DFT results

We ran CHGNet 0.3.0 (machine-learned potential) on B2 ErZn (Pm-3m) and found that its average volume per atom is 22.1 Å³ per atom. When Ni7AuIn4 (P2/m) is calculated with DFT-LDA (remark: doubtful: it includes the strain energy of another functional's geometry), the ΔEf is -0.11 eV atom⁻¹. When Cs2LiInCl6 (Fm-3m) is calculated with GW (G₀W₀@PBE), the calculated lowest direct band-gap energy E_dir is 5.110 eV. When NiCu2 (Fm-3m) is calculated with DFT (PBE), the ΔEf is 0.43 eV atom⁻¹. We ran DFT (PBEsol) on Sn2TiNbO6 (P4/mmm) and found that its net magnetic moment μ is 0.02 μ_B/atom. We ran DFT (PBE) on Mg2MnIr5B2 (P4/mbm) and found that its average volume per atom is 13.1 Å³ per atom. When ordered BaHf0.5Zr0.5S3 (P-3m1) is calculated with DFT (PBEsol), the calculated band gap is 0.00 eV. We ran PET-MAD-S 1.6 (machine-learned potential) on Ni6SbTe2 (I4mm) (biaxially strained by +2% in the (110) plane) and found that its E(ε) − E(0) is 5.636 meV atom⁻¹ and its average in-plane stress (σxx + σyy)/2 (tensile > 0) is 2.900 GPa.